DFT results

effective-mass theory with HSE06 parameters and dopant level, in ionisation statistics predicts that Si doped with 6×10¹⁴ cm⁻³ As under +0.1% strain has a carrier freeze-out temperature of 58.6 K. effective-mass theory with HSE06 parameters and dopant level, in ionisation statistics predicts that GaP:Mg ([Mg] = 2×10¹³ cm⁻³, ε = +0.6%) has a carrier freeze-out temperature of 53.0 K. effective-mass theory with HSE06 parameters and dopant level, in ionisation statistics predicts that Si doped with 7.5×10¹⁴ cm⁻³ Sb under −0.1% strain has a carrier freeze-out temperature of 58.0 K.